DFT results

When monoclinic intermetallic Bi<sub>4</sub>PdRh in P2/m, no. 10 is calculated with HSE06 (remark: doubtful: the cell and its end members may not have kept one structure), the excess enthalpy over a mechanical mixture of I4/mmm Bi<sub>2</sub>Pd and I4/mmm Bi<sub>2</sub>Rh is -20.16 meV/atom.